Simulation summary

| Crystal | Space group | System | Functional | Remark | Result | measured |
|---|---|---|---|---|---|---|
| monoclinic Co₂As₂O₇ | C2, No. 5 | - | r2SCAN+U | - | calculated min. direct gap 2.82 eV | - |
| tetragonal MoSiO₅ | P4/mnc, No. 128 | - | r2SCAN+rVV10 | - | magnetic moment 0.00 μB per atom | - |
| trigonal FeHfTe₂ | P3m1, No. 156 | - | r2SCAN meta-GGA | - | formation enthalpy -0.54 eV per atom | - |
| trigonal Co₃Au | P3̄, No. 147 | - | r2SCAN meta-GGA | - | D_calc 12.32 g/cm^3; formation energy with respect to competing phases 48 meV per atom; E_coh per atom 4.35 eV per atom; N(E_F) 0.57 per eV per atom | - |
| tetragonal Cr₄Nb₅O₁₈ | P4₂nm, No. 102 | - | r2SCAN+U | the magnetic order is undecided | largest site-resolved magnetic moment 2.47 μB; μ_0M 0.00 T; magnitude of the spin polarisation of the Fermi-level density of states 0.00 %; energy by which FM order is favored over the best competing order -4.3 meV per magnetic atom | - |
| Fe4Al5 | P4/m | - | r2SCAN meta-GGA | - | D_calc 4.94 g/cm^3; formation energy with respect to competing phases 60 meV per atom; E_coh per atom 4.26 eV per atom; N(E_F) 0.48 per eV per atom | - |
| orthorhombic Ga₂TaO₃ | Cmcm, No. 63 | - | r2SCAN meta-GGA | - | formation enthalpy -1.92 eV per atom | - |
| monoclinic Mn₃InGaAs₄ | P2₁/m, No. 11 | - | r2SCAN+rVV10 | - | D_calc 6.17 g/cm^3; formation energy with respect to competing phases 85 meV per atom; E_coh per atom 3.47 eV per atom; N(E_F) 0.38 per eV per atom | - |
| orthorhombic BaSrHfFePN₂H | Pmmn, No. 59 | - | r2SCAN meta-GGA | - | V/N 17.4 Å³/atom | - |
| tetragonal ZnBe(SeO₄)₂ | P4̄, No. 81 | - | HSE06 hybrid DFT | - | calculated band-gap energy 5.78 eV | - |
| trigonal MnBr₂ | P3̄m1, No. 164 | - | r2SCAN+U+rVV10 | - | formation enthalpy -1.26 eV per atom | formation enthalpy = -384.9 kJ/mol (hexagonal, 298 K) |
| Sc2Zr4O8Se2S | P63/mmc | - | r2SCAN+rVV10 | - | magnetic moment 0.00 μB per atom | - |
| Cu3Sb2 | I4/mmm | - | r2SCAN+rVV10 | - | calculated band-gap energy 0.00 eV | - |
| SrCeBiAuO6 | P2/m | (210) surface | r2SCAN meta-GGA | - | E_surf 0.56 J/m² | - |
| Nb2SiO7 | P42/mcm | - | r2SCAN+rVV10 | - | D_calc 2.77 g/cm^3; formation energy with respect to competing phases 90 meV per atom; E_coh per atom 6.71 eV per atom | - |
| monoclinic Fe₂MoO₆ | C2, No. 5 | - | r2SCAN+U | - | formation enthalpy -1.64 eV per atom | - |
| cubic Ho₃Ru₃InGa₈ | Pm3̄m, No. 221 | - | r2SCAN meta-GGA | 4f moments left out | magnetic moment 0.00 μB per atom | - |
| triclinic Co₃GaGe₃ | P1̄, No. 2 | double counting: fixed, bands: r2scan, kelvin: 600 | r2SCAN+DMFT at 600 K with a fixed double counting, paramagnetic | - | E_g (DMFT, paramagnetic) 0.0 eV; correlation-induced mass enhancement calculated with DMFT 1.31; electronic specific heat coefficient γ per formula unit from dynamical mean-field theory 2.7 mJ/(mol K²); largest persistent on-site moment along one axis in the paramagnetic DMFT solution 0.05 μB; maximum DMFT instantaneous local moment √⟨m_z²⟩ 1.38 μB | - |
| triclinic La₂YS₅ | P1̄, No. 2 | no spin | r2SCAN+rVV10 | - | V/N 24.3 Å³/atom | - |
| monoclinic Ni₂O(AsO₄) | C2/c, No. 15 | - | r2SCAN+U | not an altermagnet | transport spin polarization for the optimal current direction 0.00 %; largest altermagnetic splitting between spin-up and spin-down bands 0.00 eV; average altermagnetic spin splitting 0.000 eV | - |
| RhVO4 | P43 | - | r2SCAN meta-GGA | - | bulk elastic modulus 154 GPa | - |
| Hf2SnO5 | P-1 | - | r2SCAN+rVV10 | - | V/N 13.3 Å³/atom | - |
| hexagonal Mo₃SiC₂ | P6̄m2, No. 187 | no spin | r2SCAN meta-GGA | - | D_calc 7.99 g/cm^3; E_coh per atom 6.20 eV per atom; N(E_F) 0.498 per eV per atom | - |
| tetragonal Ni₃Cu₄Si₆ | P4̄m2, No. 115 | no spin | r2SCAN meta-GGA | - | V/N 12.7 Å³/atom | - |
| orthorhombic Al₂TiS₄ | Pnma, No. 62 | - | r2SCAN+rVV10 | - | largest site-resolved magnetic moment 1.38 μB; μ_0M 0.00 T; energy by which FM order is favored over the best competing order -39 meV per magnetic atom | - |
| monoclinic ScTi₃O₆ | C2, No. 5 | - | r2SCAN+U | - | magnetic moment 0.00 μB per atom | - |
| monoclinic SrTcO₃ | C2/c, No. 15 | - | r2SCAN meta-GGA | - | D_calc 6.12 g/cm^3; formation energy with respect to competing phases 27 meV per atom; E_coh per atom 5.72 eV per atom | - |
| monoclinic Pd₅Te₄ | P2₁, No. 4 | - | r2SCAN+rVV10 | - | D_calc 8.97 g/cm^3; formation energy with respect to competing phases 13 meV per atom; E_coh per atom 3.95 eV per atom; N(E_F) 0.43 per eV per atom | - |
| CuSi3 | P-3m1 | - | r2SCAN meta-GGA | - | V/N 17.8 Å³/atom | - |
| orthorhombic LaRuF₇ | Cmmm, No. 65 | - | r2SCAN+rVV10 | - | formation enthalpy -2.97 eV per atom | - |
| orthorhombic LuV₂Fe₁₀ | Immm, No. 71 | - | r2SCAN meta-GGA | - | formation enthalpy -0.03 eV per atom | - |
| rhombohedral MgIn₂Sn₂Sb₂ | R3̄m, No. 166 | (011̄5) surface plane | r2SCAN meta-GGA | - | electron work function 4.53 eV | - |